Crystal; Space group; Case; Theory; Result
HfTa2ZrSi4 (hafnium tantalum zirconium silicide); Pmm2; (001) plane strained biaxially by -2%; PBE; "density of states within about 0.2 eV of the Fermi level 0.610 states/eV per atom; mean in-plane stress, positive in tension -1.738 GPa"
Sn4C3Ge; P3m1; -; rev-vdW-DF2; density of states within about 0.2 eV of the Fermi level 0.241 states/eV per atom
TiPdPt2Si3Ge; Pm; -0.75% uniaxial strain along [001]; BLYP; density of states within about 0.2 eV of the Fermi level 0.499 states/eV per atom
NaCl-type aluminum antimonide; -; -; PBE; "density of states within about 0.2 eV of the Fermi level 0.588 states/eV per atom; mean Fermi velocity 8.795 10⁵ m/s"